DFT results

We ran r2SCAN-L on Hf4CN3 (space group R-3m, rhombohedral) and found that its heat of formation is -1.61 eV per atom.
We ran r2SCAN on YSb3Te6 (space group R3m) and found that its heat of formation is -0.50 eV per atom.
We ran LDA on Ta2Te (space group P4/nmm, tetragonal) and found that its heat of formation is -0.23 eV per atom.
When ordered Mg0.75Hg0.25Te (space group P-43m, cubic) is calculated with r2SCAN+rVV10, the heat of formation is -0.80 eV per atom.